Simulation summary

rutile-type NiF₂, Cu substitutional on Ni, 1 in 8
functional: RS-DDH
computed HOMO-LUMO gap: 4.367 eV
cell spin magnetic moment: 1 Bohr magnetons
largest local magnetic moment (spin contribution): 1.788 Bohr magnetons

ScNbB3 (Cmcm), (001) surface, 7.8 Å film
functional: PET-MAD-S 1.6 (machine-learned potential)
surface formation energy: 3.39 J m-2

TcTl₂Cl₆ (Fm3̄m)
functional: MS-PBEl
DOS within ~0.4 eV of EF: 0.839 states/eV per atom

GaCo₈ (I4/mmm)
functional: PET-OMat-S (machine-learned potential)
atomic volume: 11.2 A^3/atom

Ga₂ScLa (Fm3̄m)
functional: PET-OMat-S (machine-learned potential)
polycrystalline shear modulus in the Voigt-Reuss-Hill approximation: 30.03 GPa
Young's modulus E in the Hill approximation: 77.63 GPa
second-order elastic constant C11: 78.74 GPa
second-order elastic constant C12: 54.22 GPa
second-order elastic constant C44: 53.85 GPa
Poisson's ratio (Voigt–Reuss–Hill average): 0.293

Rh2O3(II)-type Fe₂O₃, Co substitutional on Fe, 1 in 16
functional: HSE06
remark: doubtful: it includes the strain energy of another functional's geometry
energy of substitution: 1.05 eV

FeTl₃Cl₅ (Fmmm)
functional: MS1
largest local magnetic moment (spin contribution): 3.500 Bohr magnetons

HfTi3Cu2 (P4mm), (110) surface, 6.3 Å film
functional: HISS
remark: doubtful: it includes the strain energy of another functional's geometry
surface formation energy: 2.27 J m-2

Pb2CdS3 (Imm2)
functional: PBEsol
remark: doubtful
hole effective mass (harmonic mean over directions): 0.425 m₀

CuAu₂Pd₅ (Pbam), Ni substitutional on Pd (site 3 of 3), 1 in 20
functional: PBEsol
energy of substitution: 0.35 eV

Tl₂LaAcSe₄ (P2/m)
functional: DD-PBE0
computed Eg: 2.51 eV

Sn₂Ir₂Mg, (10-10) film, about 12 Å thick (on the ordered crystal's own axes)
functional: r2SCAN
E_vac − EF: 4.64 eV

In₃AgTi₄ (I4/mmm), neutral In vacancy (next to 4 In and 8 Ti), 32-atom cell, from the pure elements
functional: r2SCAN
ΔEf: 2.42 eV

FeScBa₂O₆ (Fm3̄m), neutral interstitial O, 40-atom cell
functional: PBEsol+DMFT
remark: not the ground state
maximum PM-phase persistent d-shell moment: 2.907 Bohr magnetons
largest instantaneous d-electron local moment: 3.165 Bohr magnetons

GaIn₅P₄As₂ (P3m1), neutral antisite As on the P sublattice (site 2 of 4), 36-atom cell, from the pure elements
functional: PBEsol
ΔEf: 0.07 eV

MgAu6 (P4/mmm), Ag substituting for Au (8-fold site), 1 in 24
functional: r2SCAN
energy of substitution: 0.03 eV

Ga₃InAsSb₃ (R3m), neutral H interstitial, 32-atom cell, from the pure elements
functional: optB88-vdW
remark: doubtful: it includes the strain energy of another functional's geometry
ΔEf: 1.26 eV

AlPt₂Co₃(1 1 0) surface (P4/mmm), 7.6 Å film
functional: HSE06
computed Eg: 0.00 eV

HfSiC₂(0 1 0) surface (Pmc2₁), 6.2 Å film
functional: PBEsol
electron affinity χ: 3.58 eV

Al₃BP₃As (Pmm2), Se substitutional on As, 1 in 4
functional: LDA
remark: doubtful: it includes the strain energy of another functional's geometry
energy of substitution: -0.06 eV

1T-Ta₂CS₂, sheet, 3 layers
functional: TM
computed Eg: 0.00 eV

Pb₃S₂Se(0 1 0) surface (Immm), 12.0 Å film
functional: HISS
IP: 5.00 eV

Co3AgCu3 (R3m)
functional: EAM (force field)
second-order elastic constant C44: 27.58 GPa
Poisson's ratio (Voigt–Reuss–Hill average): 0.373
vL (polycrystal): 4.490 km/s
S-wave velocity of the polycrystalline material: 2.021 km/s
ΘD (elastic): 292.3 K

Al₂Cu₄TiSc(1 1 0) surface (I4₁/amd), 10.7 Å film
functional: HSE06
remark: doubtful: it includes the strain energy of another functional's geometry
surface formation energy: 1.81 J m-2

Pd₉ZrLa₂ (P4/mmm), neutral La vacancy, 24-atom cell, from the pure elements
functional: OFR2
remark: doubtful: it includes the strain energy of another functional's geometry
ΔEf: 5.26 eV

NiTaHfSi₂ (C2/m)
functional: PET-OMat-S (machine-learned potential)
minimum optical phonon frequency ω_min at the Γ point (imaginary modes negative): 95.59 1/cm

TiMg₆O₈ (Fm3̄m), neutral interstitial Ti, 30-atom cell, from the pure elements
functional: HSE06
remark: doubtful: it includes the strain energy of another functional's geometry
ΔEf: 0.10 eV

Cd₄Pt₂Ba (P4₂/mnm), Li substitutional on Cd, 1 in 16
functional: LDA
remark: doubtful: it includes the strain energy of another functional's geometry
energy of substitution: -0.14 eV

HfGeO4 (I41/a)
functional: HSE06
computed largest Eg near the Fermi energy: 6.231 eV
computed HOMO-LUMO gap: 6.231 eV

MoTa₂ (P3̄m1)
functional: r2SCAN+SOC
remark: doubtful: it includes the strain energy of another functional's geometry
ΔHf: -0.11 eV atom⁻¹

Ru₂ScP₂(1 0 0) surface (I4/mmm), 6.0 Å film
functional: HISS
E_vac − EF: 4.60 eV

Sr₂CN₂F₂(112̄0) surface (P3̄m1), 8.0 Å film
functional: optB88-vdW
IP: 4.28 eV